Within GGA-PBEsol, the point defect Fe$_{In}$ in indium arsenide (uncharged, 5 unpaired e⁻) (remark: the host's gap nearly or wholly closes in this functional) is found to have a Fe–As stretching force constant for the 4 nearest As neighbors of 4.7 eV/Å².